First-principles data

intermetallic Nb3V8Al [P3m1, no. 156]
functional: DFT (r2SCAN)
C_abs/V of a small sphere in water (400–700 nm): 10 μm²/μm³
C_abs/V of a small sphere in water (700–1350 nm): 3.6 μm²/μm³

intermetallic ZrAu2Zn [Fm-3m, no. 225]
functional: DFT (r2SCAN)
C_abs/V of a small sphere in water (400–700 nm): 17 μm²/μm³
C_abs/V of a small sphere in water (700–1350 nm): 6.5 μm²/μm³

intermetallic ScHfNi2 [Amm2, no. 38]
functional: DFT (r2SCAN)
C_abs/V of a small sphere in water (400–700 nm): 16 μm²/μm³
C_abs/V of a small sphere in water (700–1350 nm): 5.6 μm²/μm³

copper palladium oxide CuPdO2 [Pmmm, no. 47]
functional: r²SCAN+U
C_abs/V of a small sphere in water (400–700 nm): 17 μm²/μm³
C_abs/V of a small sphere in water (700–1350 nm): 2.7 μm²/μm³

Pt9Si2Sb [P4/mmm, no. 123]
functional: DFT (r2SCAN)
C_abs/V of a small sphere in water (400–700 nm): 7.2 μm²/μm³
C_abs/V of a small sphere in water (700–1350 nm): 2.9 μm²/μm³

intermetallic Y5RuPd2 [Pbam, no. 55]
functional: DFT (r2SCAN)
C_abs/V of a small sphere in water (400–700 nm): 17 μm²/μm³
C_abs/V of a small sphere in water (700–1350 nm): 6.1 μm²/μm³

intermetallic TaPd4Pt4 [I4/mmm, no. 139]
functional: DFT (r2SCAN)
C_abs/V of a small sphere in water (400–700 nm): 10 μm²/μm³
C_abs/V of a small sphere in water (700–1350 nm): 3.9 μm²/μm³

Ti3NbIn2C2 [P3m1]
functional: DFT (r2SCAN)
C_abs/V of a small sphere in water (400–700 nm): 13 μm²/μm³
C_abs/V of a small sphere in water (700–1350 nm): 4.9 μm²/μm³

intermetallic IrZn6 [Cmmm, no. 65]
functional: DFT (r2SCAN)
C_abs/V of a small sphere in water (400–700 nm): 15 μm²/μm³
C_abs/V of a small sphere in water (700–1350 nm): 6.3 μm²/μm³

zirconium zinc germanide ZrZnGe2 [P4/nmm, no. 129]
functional: DFT (r2SCAN)
C_abs/V of a small sphere in water (400–700 nm): 11 μm²/μm³
C_abs/V of a small sphere in water (700–1350 nm): 3.8 μm²/μm³

intermetallic Mg4Pd2Sn5 [P2/m, no. 10]
functional: DFT (r2SCAN)
C_abs/V of a small sphere in water (400–700 nm): 11 μm²/μm³
C_abs/V of a small sphere in water (700–1350 nm): 2.1 μm²/μm³

Co3SnB [Pm-3m]
functional: DFT (r2SCAN)
C_abs/V of a small sphere in water (400–700 nm): 20 μm²/μm³
C_abs/V of a small sphere in water (700–1350 nm): 5.4 μm²/μm³